Computed values

| Compound | System | Functional | Remark | Ga 1s BE shift (initial state only) vs. mean Ga BE of the defect-free film [eV] | Initial-state Ga 1s core-level binding energy shift relative to the same atom in the defect-free structure [eV] |
|---|---|---|---|---|---|
| amorphous InGaZnO4 | Ga atom (bonded to 5 O; to 6 O without the defect; 2.49 Å from the defect) at an O vacancy holding one H (charge +1; as H on metal; the missing O was bonded to 1 In, 2 Ga and 1 Zn; nearest metals Ga at 1.9 Å, Zn at 2.1 Å, In at 2.3 Å, Ga at 2.5 Å and Ga at 2.9 Å) | DFT (r2SCAN) | not checked against measurements; a learned potential made the glass; without the cell's charged background, about 0.2 eV higher per unit of positive charge; with the core hole its sign may differ | 0.29 | 0.11 |